Calculated properties

Compound	Space group	Functional	Remark	Result
zinc tungsten molybdenum nitride Zn2WMoN4	P-6m2, No. 187	DFT-r2SCAN	signs depend on the cell's orientation	electronic term of the EO tensor element r22 0.13 pm/V
BaSrAg2Te2F2	P4mm	DFT-r2SCAN	signs depend on the cell's orientation	electronic term of the EO tensor element r13 0.33 pm/V; electronic term of the EO tensor element r33 -0.14 pm/V; electronic term of the EO tensor element r51 0.43 pm/V
zinc indium aluminum sulfide ZnInAlS4	I-4, No. 82	DFT-r2SCAN	signs depend on the cell's orientation	electronic term of the EO tensor element r41 -1.88 pm/V; electronic term of the EO tensor element r63 -1.86 pm/V; electronic term of the EO tensor element r51 -0.50 pm/V; electronic term of the EO tensor element r13 -0.50 pm/V
Cu2InBSe4	I-4	DFT-r2SCAN	signs depend on the cell's orientation	electronic term of the EO tensor element r51 3.80 pm/V; electronic term of the EO tensor element r13 3.85 pm/V; electronic term of the EO tensor element r41 0.73 pm/V; electronic term of the EO tensor element r63 0.74 pm/V
La2Al2GeS8	Cmc2_1, No. 36	DFT-r2SCAN	signs depend on the cell's orientation	electronic term of the EO tensor element r33 -0.72 pm/V; electronic term of the EO tensor element r13 0.06 pm/V; electronic term of the EO tensor element r42 -0.25 pm/V; electronic term of the EO tensor element r23 -0.24 pm/V; electronic term of the EO tensor element r51 0.06 pm/V
Li7NbO6	R3	DFT-r2SCAN	signs depend on the cell's orientation	electronic term of the EO tensor element r22 0.50 pm/V; electronic term of the EO tensor element r33 0.02 pm/V; electronic term of the EO tensor element r51 -0.04 pm/V; electronic term of the EO tensor element r41 0.00 pm/V; electronic term of the EO tensor element r11 0.02 pm/V; electronic term of the EO tensor element r13 -0.04 pm/V
rubidium telluride Rb2Te2	P-62m, No. 189	r2SCAN and r2SCAN+rVV10	signs depend on the cell's orientation	electronic term of the EO tensor element r11 -0.05 pm/V
calcium silver fluoride CaAg2F8	I422, No. 97	DFT-r2SCAN	signs depend on the cell's orientation	electronic term of the EO tensor element r41 0.00 pm/V
lecontite (NH4NaSO4·2H2O)	-	r2SCAN and r2SCAN+rVV10	signs depend on the cell's orientation	electronic term of the EO tensor element r41 0.12 pm/V; electronic term of the EO tensor element r52 0.12 pm/V; electronic term of the EO tensor element r63 0.12 pm/V
Ba3MgTiWO9	P6_3mc, No. 186	DFT-r2SCAN	signs depend on the cell's orientation	electronic term of the EO tensor element r33 0.59 pm/V; electronic term of the EO tensor element r13 -0.15 pm/V; electronic term of the EO tensor element r51 -0.15 pm/V
SrAlGeH	P3m1, No. 156	DFT-r2SCAN	signs depend on the cell's orientation	electronic term of the EO tensor element r33 -8.19 pm/V; electronic term of the EO tensor element r51 -1.13 pm/V; electronic term of the EO tensor element r13 -0.88 pm/V; electronic term of the EO tensor element r22 -0.50 pm/V
Bi7O5F11	C2, No. 5	DFT-r2SCAN	signs depend on the cell's orientation	electronic term of the EO tensor element r43 -0.19 pm/V; electronic term of the EO tensor element r61 -0.05 pm/V; electronic term of the EO tensor element r52 -0.10 pm/V; electronic term of the EO tensor element r63 -0.11 pm/V; electronic term of the EO tensor element r12 -0.05 pm/V; electronic term of the EO tensor element r32 -0.16 pm/V
GaAlSb2	I-42d	r2SCAN and r2SCAN+rVV10	signs depend on the cell's orientation	electronic term of the EO tensor element r63 -3.68 pm/V; electronic term of the EO tensor element r41 -3.71 pm/V
hexagonal Ga2S3	-	DFT-r2SCAN	signs depend on the cell's orientation	electronic term of the EO tensor element r33 2.51 pm/V; electronic term of the EO tensor element r13 -0.92 pm/V; electronic term of the EO tensor element r51 -0.90 pm/V; electronic term of the EO tensor element r41 0.00 pm/V
Sn3(PO4)F3	R3, No. 146	DFT-r2SCAN	signs depend on the cell's orientation	electronic term of the EO tensor element r51 -0.10 pm/V; electronic term of the EO tensor element r11 0.43 pm/V; electronic term of the EO tensor element r33 0.19 pm/V; electronic term of the EO tensor element r41 0.00 pm/V; electronic term of the EO tensor element r13 -0.10 pm/V; electronic term of the EO tensor element r22 -0.21 pm/V
strontium bismuth oxide Sr4Bi2O	I4mm, No. 107	r2SCAN and r2SCAN+rVV10	signs depend on the cell's orientation	electronic term of the EO tensor element r13 0.51 pm/V; electronic term of the EO tensor element r51 0.56 pm/V; electronic term of the EO tensor element r33 -0.41 pm/V
La2Cu2O2TeS	P4mm	DFT-r2SCAN	signs depend on the cell's orientation	electronic term of the EO tensor element r51 -0.17 pm/V; electronic term of the EO tensor element r33 0.39 pm/V; electronic term of the EO tensor element r13 -0.14 pm/V
LaInTeO6	P312, No. 149	DFT-r2SCAN	signs depend on the cell's orientation	electronic term of the EO tensor element r22 0.21 pm/V; electronic term of the EO tensor element r41 0.00 pm/V
CdAl4P4Se	R3m	DFT-r2SCAN	signs depend on the cell's orientation	electronic term of the EO tensor element r33 -1.83 pm/V; electronic term of the EO tensor element r22 1.18 pm/V; electronic term of the EO tensor element r51 0.84 pm/V; electronic term of the EO tensor element r13 0.88 pm/V
GeSbF5	P1	r2SCAN and r2SCAN+rVV10	signs depend on the cell's orientation	electronic term of the EO tensor element r42 -0.26 pm/V; electronic term of the EO tensor element r51 -0.58 pm/V; electronic term of the EO tensor element r33 -0.40 pm/V; electronic term of the EO tensor element r12 -0.35 pm/V; electronic term of the EO tensor element r31 -0.21 pm/V; electronic term of the EO tensor element r62 0.28 pm/V
Ag2Al2TeSe3	C2, No. 5	r2SCAN and r2SCAN+rVV10	signs depend on the cell's orientation	electronic term of the EO tensor element r32 1.54 pm/V; electronic term of the EO tensor element r43 1.55 pm/V; electronic term of the EO tensor element r52 1.12 pm/V; electronic term of the EO tensor element r63 1.15 pm/V; electronic term of the EO tensor element r12 -0.66 pm/V; electronic term of the EO tensor element r41 1.06 pm/V
benitoite-type KCaP3O9	-	DFT-r2SCAN	signs depend on the cell's orientation	electronic term of the EO tensor element r22 -0.03 pm/V
demartinite (K2SiF6)	-	DFT-r2SCAN	signs depend on the cell's orientation	electronic term of the EO tensor element r13 -0.06 pm/V; electronic term of the EO tensor element r51 -0.06 pm/V; electronic term of the EO tensor element r33 0.06 pm/V
SrAg2SiS4	I222, No. 23	DFT-r2SCAN	signs depend on the cell's orientation	electronic term of the EO tensor element r52 -0.35 pm/V; electronic term of the EO tensor element r41 -0.37 pm/V; electronic term of the EO tensor element r63 -0.31 pm/V